Computed values

La4Ni3Pt3Mn2Si8 [C2]; r2SCAN; density 7.858 g/cm³; mean distance to the nearest neighbour 2.545 Å; lattice constant a 20.92 Å; lattice constant b 5.880 Å; lattice constant c 5.916 Å; β of the conventional cell 106.4 °
La₃Mn₂O₁₄Sb₃ [R3̄m]; LDA; largest spin moment on one atom 4.775 μB
Pd₈Te (110) [I4/mmm], t_film = 11.7 Å; PET-MAD-S 1.6 (machine-learned potential); surface energy 1.67 J/m2
GaLa₅Se₄ [I4/m]; HSE06 (remark: doubtful: it includes the strain energy of another functional's geometry); energy of formation -1.93 eV/atom
Ag₂MgPt₅ (100) [I4/mmm], t_film = 3.9 Å; r2SCAN; work function 4.88 eV
AsLa₄Te₃ [R3̄m], neutral lanthanum-site vacancy (V_La) (next to 3 As and 3 Te), relative to the pure elements, supercell of 32 atoms; PET-OMAD-S (machine-learned potential); defect formation energy 2.64 eV
SrCa2Ni9 [R-3m]; SOGGA11; net moment 0.18 μB/atom
ZrV2Ga4 [I4/mmm]; LAK; density of states within about 0.4 eV of the Fermi level 0.423 states/eV per atom
Ruddlesden–Popper antiperovskite Br₃Li₇O₂; B1WC; computed widest gap near the Fermi level 5.748 eV; computed gap between filled and empty levels 5.748 eV
Pb₃S₃Se₂Sn₂ [Cm], substitutional arsenic impurity at the selenium site (As_Se) (next to 6 Pb), substituted fraction x = 1/6; r2SCAN; substitution energy 1.51 eV
Cu₂O (311) [Pn3̄m], t_film = 3.8 Å; vdW-DF; ionization energy 4.98 eV; vs expt.: Cu2O (Pn-3m): ionisation energy 5.15 eV (photoemission threshold)
PdPtSb2 [P-3m1]; PBEsol; volume 20.4 Å³/atom
NbPdTa (100) [P4/nmm], t_film = 8.2 Å; WC; density of states within about 0.2 eV of the Fermi level 0.933 states/eV per atom
BiOS₂Te [P4/nmm], neutral bismuth-site vacancy (V_Bi), supercell of 40 atoms; TM; density of states within about 0.4 eV of the Fermi level 0.247 states/eV per atom
AlB2-type YB2 [P6/mmm], (10-11) surface, 11.4 Å film; SG4; density of states within about 0.2 eV of the Fermi level 0.377 states/eV per atom
Br₂Cl₄Cs₂Zr [C2/m]; TM (remark: doubtful: it includes the strain energy of another functional's geometry); energy of formation -2.07 eV/atom